Computed values

When β′-Mg₉Si₅ is calculated with r2SCANh, the computed VBM–CBM gap is 0.4 eV. When HfZrO₄ in P2₁/c, monoclinic is calculated with HSE06, the computed VBM–CBM gap is 5.4 eV.